Simulation summary

Task: estimate the rev-vdW-DF2 result for the reaction Al(acac)I* → Al(acac)* + I* on Al/Ni-terminated NiAl(110) (acac: acetylacetonate) (remark: this method missed its lab check; the saddle has no imaginary mode on a rigid slab; an earlier saddle may be higher).
Answer: activation barrier from the adsorbed reactant 0.22 eV

Task: estimate the RPBE//rev-vdW-DF2 result for the bond scission of adsorbed CH3CH(CH2)OH that gives CH3CH(CH)OH* and H* on rhodium (111).
Answer: activation barrier from the adsorbed reactant 0.56 eV

Task: estimate the rev-vdW-DF2 result for MoO(OH)_ads → MoO2_ads + H_ads on silicon-terminated tetragonal MoSi2(112) (remark: this method missed its lab check).
Answer: activation barrier from the adsorbed reactant 0.89 eV

Q: What does rev-vdW-DF2 give for the reaction Ru(C2H5)Cp(CO)2* → Ru(C2H5)Cp(CO)* + CO* on Ru(10-15) (remark: this method missed its lab check)?
A: The activation barrier from the adsorbed reactant is 0.30 eV and the energy of the transition state relative to the gas-phase reactant is -3.19 eV.

Task: estimate the rev-vdW-DF2 result for the reaction CH2C* → CHC* + H* on Ir(211) (remark: this method missed its lab check).
Answer: activation barrier from the adsorbed reactant 0.27 eV

Q: What does optB88-vdW//rev-vdW-DF2 give for CH3CCHC(a) → CH2CCHC(a) + H(a) on CoSi2(110)-Co/Si (remark: the same calculation in rev-vdW-DF2 missed its lab check)?
A: The activation barrier from the adsorbed reactant is 0.63 eV.

Q: What does rev-vdW-DF2 give for the reaction CH3C(C)C(CH)CH3* → CH3C(C)CCH3* + CH* on Ru/Si-terminated CsCl-type RuSi(110) (remark: this method missed its lab check)?
A: The activation barrier from the adsorbed reactant is 1.33 eV.

Q: What does r²SCAN+rVV10//rev-vdW-DF2 give for the reaction Mo(PhMe)* → Mo* + PhMe* on Mo(110) (remark: the same calculation in rev-vdW-DF2 missed its lab check)?
A: The activation barrier from the adsorbed reactant is 0.48 eV.

Task: estimate the r²SCAN+rVV10//rev-vdW-DF2 result for the bond scission of adsorbed CH2CHC that gives CHCHC* and H* on nickel (111) (remark: the same calculation in rev-vdW-DF2 missed its lab check).
Answer: activation barrier from the adsorbed reactant 0.42 eV

Q: What does r²SCAN+rVV10//rev-vdW-DF2 give for the reaction HI* → H* + I* on Si-terminated PtSi(011) (axes b < a < c) (remark: the same calculation in rev-vdW-DF2 missed its lab check; the saddle is mainly another motion than the bond's breaking)?
A: The activation barrier from the adsorbed reactant is 0.00 eV and the energy of the transition state relative to the gas-phase reactant is -0.31 eV.

Task: estimate the RPBE//rev-vdW-DF2 result for Al–Cl bond cleavage in Al(CH3CH(CH2)CH3)2Cl* to give Al(CH3CH(CH2)CH3)2* and Cl* on the Al-terminated (100) surface of RuAl.
Answer: activation barrier from the adsorbed reactant 0.37 eV and energy of the transition state relative to the gas-phase reactant -0.09 eV

Task: estimate the RPBE//rev-vdW-DF2 result for the bond scission of adsorbed Co(C2H5)Cl that gives Co(C2H4)Cl* and H* on cobalt (0001).
Answer: activation barrier from the adsorbed reactant 0.80 eV

Q: What does rev-vdW-DF2 give for the reaction Ti(N(CH3)2)2* → Ti(CH3NCH2)(N(CH3)2)* + H* on Si-terminated C49-TiSi2(021) (axes a < c < b) (remark: this method missed its lab check; the barrier may be too low, as DFT didn't follow the whole path)?
A: The activation barrier from the adsorbed reactant is 0.84 eV.

Task: estimate the rev-vdW-DF2 result for the fragmentation SiH3CH3(a) → CH3(a) + SiH3(a) on (210)-oriented TiSi with silicon termination (axis convention b < c < a) (remark: this method missed its lab check).
Answer: activation barrier from the adsorbed reactant 1.14 eV and energy of the transition state relative to the gas-phase reactant -0.03 eV

Q: What does optB88-vdW//rev-vdW-DF2 give for the bond scission of adsorbed AlH3I that gives AlH3* and I* on copper (111) (remark: the same calculation in rev-vdW-DF2 missed its lab check; a bond is so stretched that an adsorbate may be little more than its pieces)?
A: The activation barrier from the adsorbed reactant is 0.11 eV.

Q: What does optB88-vdW//rev-vdW-DF2 give for AlH(CH3)Cl(a) → AlH(CH3)(a) + Cl(a) on IrAl(110)-Al/Ir (remark: the same calculation in rev-vdW-DF2 missed its lab check; a bond is so stretched that an adsorbate may be little more than its pieces; the top lies below the separated reactants or products)?
A: The activation barrier from the adsorbed reactant is 0.29 eV.

Task: estimate the rev-vdW-DF2 result for the reaction Ti(CH2)* → Ti* + CH2* on N/Ti-terminated TiN(100) (remark: this method missed its lab check).
Answer: activation barrier from the adsorbed reactant 1.81 eV

Task: estimate the r²SCAN+rVV10//rev-vdW-DF2 result for CHCHCHCHCH(a) → CHCHCHCCH(a) + H(a) on CoSi(100)-Co/Si (remark: the same calculation in rev-vdW-DF2 missed its lab check; the slab's lower magnetic state isn't used).
Answer: activation barrier from the adsorbed reactant 0.89 eV

Task: estimate the optB88-vdW//rev-vdW-DF2 result for the reaction Al(iPr-amd)(CH3)2* → Al(CH3)2* + iPr-amd* on Al/Co-terminated CoAl(110) (iPr-amd: N,N'-diisopropylacetamidinate) (remark: the same calculation in rev-vdW-DF2 missed its lab check).
Answer: activation barrier from the adsorbed reactant 0.10 eV and energy of the transition state relative to the gas-phase reactant -1.31 eV

Q: What does r²SCAN+rVV10//rev-vdW-DF2 give for AlH(CH3)2F(ads) → AlH(CH3)F(ads) + CH3(ads) on Al3Ti(110) with Al termination (remark: the same calculation in rev-vdW-DF2 missed its lab check)?
A: The activation barrier from the adsorbed reactant is 0.11 eV.

Q: What does RPBE//rev-vdW-DF2 give for the conversion of adsorbed Mo(NH3)Br3 to adsorbed Mo(HBr)(NH2)Br2 on Mo/N-terminated β-Mo2N(001) (remark: the barrier may be far too high, as the path may not begin at the reactant's lowest pose; only an estimate, as no saddle converged)?
A: The activation barrier from the adsorbed reactant is 1.66 eV.

Task: estimate the optB88-vdW//rev-vdW-DF2 result for SiClF2* dissociation to SiF2* + Cl* on Ni-terminated δ-Ni2Si(100) (cell axes ordered b < a < c) (remark: the same calculation in rev-vdW-DF2 missed its lab check).
Answer: activation barrier from the adsorbed reactant 0.48 eV

Q: What does optB88-vdW//rev-vdW-DF2 give for the reaction SiH3I* → SiH2I* + H* on Si/Ti-terminated Ti5Si3(0001) (remark: the same calculation in rev-vdW-DF2 missed its lab check; the program warned about an electronic state; an adsorbate has partly split; the barrier may be too low, as DFT didn't follow the whole path; it probably has a faster way to split)?
A: The activation barrier from the adsorbed reactant is 0.41 eV.

Q: What does RPBE//rev-vdW-DF2 give for the reaction SiI3OC(CH3)(CHC(CH3)(O))* → acac* + SiI3* on Ni/Si-terminated NiSi(111) (acac: acetylacetonate) (remark: a lower, chelated state may have been missed; only an estimate, as no saddle converged)?
A: The activation barrier from the adsorbed reactant is 0.76 eV.